Computed values

Calculations on Cs2TcI5Cl (space group I4mm) with r2SCAN+SOC yield an orbital contribution to the Tc magnetic moment with spins oriented along the c axis of 0.111 μB and a m_orb(Tc) for M ∥ [110] of 0.064 μB.

With r2SCAN+SOC, we obtain for rhombohedral HgMnBr4 (space group #166) an orbital contribution to the Mn magnetic moment with spins oriented along the c axis of 0.012 μB and an orbital magnetic moment of manganese with spins along the a axis of 0.012 μB.

With r2SCAN+SOC, we obtain for alpha-quartz-type iron phosphate an orbital contribution to the Fe magnetic moment with spins oriented along the c axis of 0.014 μB and an orbital magnetic moment of iron with spins along the a axis of 0.014 μB.

With r2SCAN+SOC, we obtain for monoclinic Ca2BiFeO6 (space group #12) an orbital moment per Fe atom for M ∥ [1 −0.05 0.67] of 0.014 μB and an orbital moment per Fe atom for M ∥ [0.12 −0.78 1] of 0.014 μB.

With r2SCAN+SOC, we obtain for tetragonal Fe2Co4Ga2C (space group #139) an orbital contribution to the Fe magnetic moment with spins oriented along the c axis of 0.052 μB, an orbital contribution to the C magnetic moment with spins oriented along the c axis of 0.006 μB and an orbital magnetic moment of iron with spins along the a axis of 0.039 μB.

With r2SCAN+SOC, we obtain for Fe2PtGa (space group P4/mmm) an orbital contribution to the Fe magnetic moment with spins oriented along the c axis of 0.058 μB, an orbital contribution to the Pt magnetic moment with spins oriented along the c axis of 0.021 μB and a m_orb(Fe) for M ∥ [110] of 0.066 μB.

Calculations on orthorhombic MgCoNi14 (space group #38) with r2SCAN+SOC yield an orbital moment μ_L of Co for b-axis magnetisation of 0.087 μB.

With r2SCAN+SOC, we obtain for triclinic RbKCrO3 (space group #2) an orbital moment per Cr atom for M ∥ [0.08 −0.83 1] of -0.028 μB and an orbital moment per Cr atom for M ∥ [1 −0.77 −0.50] of -0.027 μB.

Calculations on MgMn2Pd5 (space group I4/mmm) with r2SCAN+SOC yield an orbital contribution to the Mn magnetic moment with spins oriented along the c axis of 0.012 μB and an orbital magnetic moment of manganese with spins along the a axis of 0.012 μB.

With r2SCAN+SOC, we obtain for Ni2IrPt3 (space group Cmmm) an orbital moment μ_L of Ir for b-axis magnetisation of 0.007 μB.

With r2SCAN+SOC, we obtain for orthorhombic MnNi3 (space group #65) an orbital magnetic moment of manganese with spins along the a axis of 0.012 μB and an orbital contribution to the Mn magnetic moment with spins oriented along the c axis of 0.017 μB.

Calculations on tetragonal ScTaFeRu (space group #99) with r2SCAN+SOC yield a m_orb(Sc) for M ∥ [110] of -0.004 μB and a m_orb(Ta) for M ∥ [110] of -0.013 μB.

With r2SCAN+SOC, we obtain for monoclinic Y4Fe2InGe4 (space group #12) an orbital moment per Fe atom for M ∥ [0.30 0 1] of 0.072 μB and an orbital moment per Fe atom for M ∥ [−0.97 0 1] of 0.071 μB.

Calculations on tetragonal Y2CoNi3As4 (space group #115) with r2SCAN+SOC yield an orbital contribution to the Y magnetic moment with spins oriented along the c axis of -0.003 μB and an orbital magnetic moment of yttrium with spins along the a axis of -0.004 μB.

With r2SCAN+SOC, we obtain for hexagonal V2Ni3Si (space group #194) an orbital contribution to the V magnetic moment with spins oriented along the c axis of -0.001 μB and an orbital contribution to the Ni magnetic moment with spins oriented along the c axis of 0.020 μB.

Calculations on monoclinic Ni2Pd8Zn (space group #12) with r2SCAN+SOC yield an orbital moment per Ni atom for M ∥ [0.06 0 1] of 0.082 μB.

With r2SCAN+SOC, we obtain for orthorhombic V2CoPt6 (space group #69) an orbital magnetic moment of cobalt with spins along the a axis of -0.006 μB and an orbital contribution to the Co magnetic moment with spins oriented along the c axis of -0.001 μB.

Calculations on tetragonal YMnSi (space group #129) with r2SCAN+SOC yield an orbital contribution to the Mn magnetic moment with spins oriented along the c axis of 0.008 μB and an orbital magnetic moment of manganese with spins along the a axis of 0.012 μB.

Calculations on orthorhombic CrCoAlB2 (space group #38) with r2SCAN+SOC yield an orbital magnetic moment of cobalt with spins along the a axis of 0.025 μB and an orbital moment per Co atom for M ∥ [0 1 −0.28] of 0.021 μB.

Calculations on VFeRh2 (space group I4/mmm) with r2SCAN+SOC yield an orbital contribution to the Fe magnetic moment with spins oriented along the c axis of 0.055 μB and an orbital magnetic moment of iron with spins along the a axis of 0.050 μB.

With r2SCAN+SOC, we obtain for trigonal SrMnSnBr6 (space group #163) an orbital contribution to the Mn magnetic moment with spins oriented along the c axis of 0.013 μB and a m_orb(Mn) for M ∥ [1 −1 0] of 0.013 μB.

Calculations on Fe2RhPd3 (space group Cmmm) with r2SCAN+SOC yield an orbital magnetic moment of iron with spins along the a axis of 0.064 μB, an orbital magnetic moment of rhodium with spins along the a axis of 0.063 μB, an orbital contribution to the Fe magnetic moment with spins oriented along the c axis of 0.059 μB and an orbital contribution to the Rh magnetic moment with spins oriented along the c axis of 0.065 μB.

With r2SCAN+SOC, we obtain for Zr2Co3 (space group Cmce) an orbital moment μ_L of Zr for b-axis magnetisation of -0.010 μB.

Calculations on triclinic FeCo7Ni4 (space group #2) with r2SCAN+SOC yield an orbital moment per Fe atom for M ∥ [−0.72 −0.58 1] of 0.054 μB and an orbital moment per Fe atom for M ∥ [−0.20 1 0.24] of 0.050 μB.

With r2SCAN+SOC, we obtain for Y2FeB (space group R3m) an orbital contribution to the Fe magnetic moment with spins oriented along the c axis of 0.028 μB, an orbital contribution to the B magnetic moment with spins oriented along the c axis of -0.008 μB, an orbital magnetic moment of iron with spins along the a axis of 0.032 μB and an orbital magnetic moment of boron with spins along the a axis of -0.003 μB.

Calculations on tetragonal Sc2MnRh9 (space group #123) with r2SCAN+SOC yield an orbital contribution to the Sc magnetic moment with spins oriented along the c axis of -0.002 μB, an orbital contribution to the Mn magnetic moment with spins oriented along the c axis of 0.015 μB, an orbital moment μ_L of Sc for b-axis magnetisation of -0.001 μB and an orbital moment μ_L of Mn for b-axis magnetisation of 0.015 μB.

With r2SCAN+SOC, we obtain for FeRh5 (space group C2/m) an orbital moment per Fe atom for M ∥ [0.15 0 1] of 0.069 μB and an orbital moment per Fe atom for M ∥ [1 0 −0.45] of 0.057 μB.

Calculations on Ti3Se4 (space group P63/m) with r2SCAN+SOC yield an orbital contribution to the Ti magnetic moment with spins oriented along the c axis of -0.006 μB and an orbital moment per Ti atom for M ∥ [1 −0.11 0] of -0.008 μB.

Calculations on orthorhombic WCo2Rh (space group #63) with r2SCAN+SOC yield an orbital moment μ_L of W for b-axis magnetisation of 0.016 μB and an orbital contribution to the W magnetic moment with spins oriented along the c axis of 0.004 μB.

With r2SCAN+SOC, we obtain for NiPd2Pt (space group P4mm) an orbital contribution to the Ni magnetic moment with spins oriented along the c axis of 0.038 μB, an orbital contribution to the Pt magnetic moment with spins oriented along the c axis of 0.090 μB, an orbital magnetic moment of nickel with spins along the a axis of 0.026 μB and an orbital magnetic moment of platinum with spins along the a axis of 0.129 μB.

With r2SCAN+SOC, we obtain for monoclinic FeNi3Al (space group #12) an orbital moment per Fe atom for M ∥ [0.12 0 1] of 0.053 μB and a m_orb(Fe) for M ∥ [4 0 −1] of 0.050 μB.

With r2SCAN+SOC, we obtain for trigonal Sr3MnNb2O9 (space group #164) an orbital magnetic moment of manganese with spins along the a axis of 0.003 μB and an orbital moment per Mn atom for M ∥ [−0.10 −0.20 1] of 0.003 μB.